DFT results

Within r2SCAN, an extra Pt atom in hydrogenated amorphous silicon carbonitride (SiCN:H) with 39% H (charge 0, mean over cells) (remark: the glass is a bond-switching model) is found to have a q_Bader(Pt) at the starting point of migration of -0.79 e, a total magnetic moment in the initial state of migration of 0.0 Bohr magnetons, a distance from Pt to its nearest atom at the start of migration of 1.87 Å and a host strain energy at the start of the migration path of 2.88 eV.
Within r2SCAN on r2SCAN+rVV10 geometries, a surface Pt atom (bonded to 9 Pt, and to O of the adsorbate; level with the adsorbate-free surface's top heavy atom) beside intact adsorbed MeOH on adsorbate-free Pt(111) (areal coverage of 0.94 per square nanometer) is found to have a Bader charge on Pt in the ground state of 0.10 e and a Bader atomic charge q(Pt) in the core-hole final state, hole charge counted of 0.13 e.